Calculated properties

| crystal | space group | case | functional | result |
|---|---|---|---|---|
| alpha-AuSe | C2/m | bromine incorporated on the selenium sublattice (BrSe) (site 1 of 2), 1 out of 12 | rVV10 | substitution energy 0.02 eV |
| monoclinic HfO2 | P2_1/c | neutral oxygen self-interstitial (O_i), 24-site supercell, μ_Hf at the Hf-rich limit | PET-MAD-S 1.6 (machine-learned potential) | formation energy 7.48 eV |